DFT results

[HSE06] SnSiGe2 (space group No. 115): calculated Eg = 0.62 eV
[PET-MAD-S 1.6 (machine-learned potential)] ScY2CdC (space group No. 123): modulus of rigidity (Hill average) = 57.89 GPa, modulus of elasticity (Hill average) = 140.1 GPa, elastic stiffness constant C11 = 156.4 GPa, elastic stiffness constant C12 = 12.32 GPa, elastic stiffness constant C13 = 54.71 GPa, elastic stiffness constant C33 = 184.7 GPa